Simulation summary

crystal & symmetry & case & theory & remark & result \\
\hline
HfO2 (hafnia) & P2_1/c & mode I cleavage on (101), baddeleyite form, cell edges a < b < c, 100° between a and c, bulk layer spacing 1.10 Å at the cut, each face ending in oxygen & DFT (r2SCAN) & on a k-mesh that may miss the band edges & calculated band gap (at a rigid opening of 1.05 Å) 4.30 eV; calculated band gap (at a rigid opening of 1.4 Å) 3.98 eV; calculated band gap (at a rigid opening of 1.9 Å) 3.26 eV; calculated band gap (at a rigid opening of 2.6 Å) 2.72 eV; calculated band gap (at a rigid opening of 3.6 Å) 2.53 eV \\
Ge & Fd-3m & ordered alloy with Sb on 1 of 16 Ge sites, neutral Ge15Sb cell of symmetry R3m, in tension along [111], other stresses relaxed & HSE06 on r²SCAN geometries & on a coarse k-mesh that may miss the band edges & band gap (from the highest filled to the lowest empty level, so zero if the guest adds carriers, at r2SCAN's highest stress) 0.00 eV \\
GaSb (gallium antimonide) & F-43m & under (001)[100] shear, all other stress components relaxed & HSE06 on r²SCAN geometries & on a coarse k-mesh that may miss the band edges & band gap (at r2SCAN's highest stress) 0.00 eV \\
AlAs (aluminum arsenide) & F-43m & uniaxial tension along [100] superimposed on a constant hydrostatic tensile stress of 2 GPa, other stress components relaxed, stress and strain relative to the hydrostatic state & HSE06 on r²SCAN geometries & on a coarse k-mesh that may miss the band edges & band gap (at r2SCAN's highest stress) 0.00 eV \\
SiC (silicon carbide) & F-43m & under (110)[001] shear, all other stress components relaxed & DFT (r2SCAN) & on a k-mesh that may miss the band edges & calculated band gap (at 17.5% shear strain) 0.37 eV; calculated band gap (at 21% shear strain) 0.16 eV; calculated band gap (at 24.5% shear strain) 0.05 eV; calculated band gap (at 25.7% shear strain) 0.12 eV; calculated band gap (at 26.2% shear strain) 0.14 eV; calculated band gap (at 27.1% shear strain) 0.22 eV \\
KTaO3 (KTO) & Pm-3m & cubic perovskite phase, loaded in tension along [100] under uniaxial-stress conditions & HSE06 on r²SCAN geometries & past the first instability in r2SCAN; on a coarse k-mesh that may miss the band edges & band gap (at r2SCAN's highest stress) 2.52 eV \\
SrO & Fm-3m & cleavage on the (110) plane, cut between atomic planes 1.82 Å apart, with Sr and O outermost on both sides & DFT (r2SCAN) & on a k-mesh that may miss the band edges & calculated band gap (at a rigid opening of 0.15 Å) 3.76 eV; calculated band gap (at a rigid opening of 0.3 Å) 3.69 eV; calculated band gap (at a rigid opening of 0.45 Å) 3.59 eV; calculated band gap (at a rigid opening of 0.6 Å) 3.48 eV; calculated band gap (at a rigid opening of 0.68 Å) 3.42 eV; calculated band gap (at a rigid opening of 0.8 Å) 3.35 eV \\